crystal, case, functional, remark, result
H-terminated Si(100)-(2×1) (one H per dimer atom), "etch step (*Si)2(*SiH)SiH + H2O2(g) → (*Si)(*SiH)SiH(OH) + *Si(OH) (H2O2 breaking the Si-Si back bond; doped with P; P in place of a subsurface Si, two bonds from the site), periodic slab with a lateral area of 1.18 nm²", HSE06-D3(BJ)//r2SCAN+rVV10, "not checked against measurements; a state is metallic, and so sensitive to the k-mesh; its electronic state is in doubt", initial-state adsorption energy E_ad (negative for binding) -0.28 eV
(101) surface of α-cristobalite SiO2 with 4.9 Q³ silanols per nm², "reaction O-La(C5H5)2* + H2O → O-La(C5H5)(OH)* + CpH (co-reactant's ligand exchange; following O-H* + LaCp3 → O-La(C5H5)2* + CpH; the grafted La is bonded to two O and two OH of the surface), periodic cell with a 1.63 nm² cross section", RPBE//r2SCAN+rVV10, not checked against measurements, reactant E_ad (negative for exothermic adsorption) -0.38 eV; reaction energy from separated reactants to separated products -0.24 eV; ΔE_rxn from separated reactants to products still adsorbed on the surface 0.00 eV; energy change on desorption of the product molecule (adsorbed → gas) -0.24 eV
Ge(110):H (1 H per top Ge), "etch step (*Ge)(*GeH)2Ge(CH3) + H2O(g) → (*Ge)(*GeH)Ge(CH3)(OH) + *GeH2 (H2O breaking the Ge-Ge chain bond), periodic slab with a lateral area of 1.36 nm²", r2SCAN+rVV10, not checked against measurements, initial-state adsorption energy E_ad (negative for binding) -0.19 eV; energy of reaction (infinitely separated reactants to product) 1.39 eV; E(product) − E(separated reactants) at the best site found 1.24 eV